Calculated properties

Crystal, Case, Theory, Remark, Shear domain wall energy γDW from the Frenkel-Kontorova model [eV/nm], Frenkel-Kontorova tensile soliton energy [eV/nm], Tensile domain wall width (Frenkel-Kontorova model) [nm]
a parallel bilayer of MoS2 sliding from AbA BcB to AbA CaC stacking, "at -4% biaxial strain, sites lettered from the bottom, anions in capitals", rev-vdW-DF2, not checked against measurements; sensitive to the choice of valence shells, 1.025, 1.637, 7.24
parallel bilayer WSe2 on the sliding pathway with initial state AbA BcB and final state AbA CaC, "with -4% biaxial strain applied, stacking notation starts at the bottom, capitals mark anions", optB86b-vdW, not checked against measurements; sensitive to the choice of valence shells, 1.002, 1.560, 7.75